Simulation summary

formula & symmetry & case & functional & result \\
\hline
ordered W$_{0.5}$Mo$_{0.5}$SiC$_{2}$ & No. 156 & (11$\bar{2}$0) facet, film thickness 6.2 Å & GGA-PBEsol & surface energy per unit area 2.28 J/m^2 \\
VCoNi$_{2}$Si$_{5}$ & No. 44 & (010) facet, film thickness 7.6 Å & HISS & electronic DOS in a window of about ±0.2 eV centered on the Fermi energy 0.262 states/eV per atom \\